Task: estimate the PET-OMat-S+D3(BJ) (machine-learned potential) result for Xe [P63/mmc, #194] (P = 1.5 GPa).
Answer: V/N 47 Å^3/atom

Q: What does DFT-r2SCAN give for ordered Hf0.5Ti0.5GeO4 [I-4, #82] (+1.6% (001) biaxial strain)?
A: The V/N is 10 Å^3/atom.

Task: estimate the DFT (LDA) result for Pb2GeI6 [R-3m, #166].
Answer: theoretical lowest direct bandgap 1.634 eV

Q: What does DFT-r2SCAN give for VNbO5 [P4/nmm, #129] (+2% [001] uniaxial strain, lateral dimensions fixed)?
A: The average nearest-neighbor distance ⟨d_NN⟩ is 1.726 Å, the minimum distance from V to its nearest neighbors is 1.711 Å and the longest V–neighbour distance in the first coordination sphere is 1.711 Å.

Q: What does DFT-r2SCAN give for Pd3InSn2 [P6/mmm] (P6/mmm order with 60% unlike pairs)?
A: The V/N is 20 Å^3/atom.

Task: estimate the HSE06+D3 result for C4H6O2 [P21/c, #14].
Answer: theoretical lowest direct bandgap 6.889 eV and harmonic mean of the directional hole effective masses 4.793 m_0

Task: estimate the DFT-PBEsol result for ordered Hf0.5Zr0.5CoCuZn [P-4m2, #115].
Answer: theoretical electronic band gap 0.0 eV

Task: estimate the DFT-HSE06 result for Fe2MgSr3O9 [P-3m1, #164] (constrained to the Ba3MgFe2O9 lattice).
Answer: theoretical electronic band gap 0.9 eV